CsCd4Bi3 (P4/mmm, No. 123)
functional: LDA
electronic density of states near the Fermi level (within about 0.2 eV): 0.192 states/eV per atom

TiNi4Au (F-43m, No. 216), external pressure of 5 GPa
functional: WC
electronic density of states near the Fermi level (within about 0.2 eV): 0.640 states/eV per atom

BaIrPb (P4/nmm), at 2 GPa
functional: r2SCAN
electronic density of states near the Fermi level (within about 0.2 eV): 0.688 states/eV per atom

IrGe2 (C2/m, No. 12)
functional: WC
electronic density of states near the Fermi level (within about 0.2 eV): 0.326 states/eV per atom

CuAu5In2 (Pmm2), -1% biaxial strain in the (010) plane
functional: WC
remark: doubtful: the k-mesh, or the interpolation on it, may be too coarse
electronic density of states near the Fermi level (within about 0.2 eV): 0.327 states/eV per atom

D019 WIr3 (P63/mmc), +1.6% biaxial strain in the (11-20) plane
functional: r2SCAN
electronic density of states near the Fermi level (within about 0.2 eV): 0.540 states/eV per atom
E(ε) − E(0): 17.44 meV per atom
⟨σ∥⟩ (tension positive): 11.73 GPa

CrCo (P-6m2)
functional: r2SCAN
electronic density of states near the Fermi level (within about 0.2 eV): 1.208 states/eV per atom
mean carrier speed at the Fermi energy: 3.105 10⁵ m/s
relative energy vs. the P4/mmm polymorph: 101.5 meV per atom

Ni7Pd2 (P-62m)
functional: LDA
electronic density of states near the Fermi level (within about 0.2 eV): 1.954 states/eV per atom
spin polarization ratio near the Fermi energy: -76.55 %
maximum atom-resolved spin moment: 0.697 Bohr magnetons

MoMnCoZn (F-43m, No. 216)
functional: TM
electronic density of states near the Fermi level (within about 0.2 eV): 0.340 states/eV per atom
mean carrier speed at the Fermi energy: 1.902 10⁵ m/s

TaTe2 (tantalum ditelluride) (R-3m, No. 166)
functional: r2SCAN+D3(BJ)
electronic density of states near the Fermi level (within about 0.2 eV): 0.587 states/eV per atom
shear modulus (VRH average): 23.97 GPa
VRH Young's modulus: 58.51 GPa
elastic modulus C11: 106.3 GPa
elastic modulus C12: 20.29 GPa
elastic modulus C13: 12.52 GPa

IrNi3Si2 (P-6m2)
functional: HSE06
electronic density of states near the Fermi level (within about 0.2 eV): 0.379 states/eV per atom

YLaAl4 (F-43m, No. 216)
functional: r2SCAN
electronic density of states near the Fermi level (within about 0.2 eV): 0.624 states/eV per atom

FeAgO4 (I-4, No. 82), (100)-plane biaxial strain: +0.8%
functional: r2SCAN
electronic density of states near the Fermi level (within about 0.2 eV): 0.356 states/eV per atom
spin polarization ratio near the Fermi energy: 63.15 %
maximum atom-resolved spin moment: 1.102 Bohr magnetons

Ag2Tl (Cmcm, No. 63)
functional: r2SCAN
electronic density of states near the Fermi level (within about 0.2 eV): 0.266 states/eV per atom

PtCd2Ag2 (Cm, No. 8)
functional: v2-sregTM
electronic density of states near the Fermi level (within about 0.2 eV): 0.315 states/eV per atom

Ir3Pd5 (P4/mmm, No. 123)
functional: PBEsol
electronic density of states near the Fermi level (within about 0.2 eV): 1.586 states/eV per atom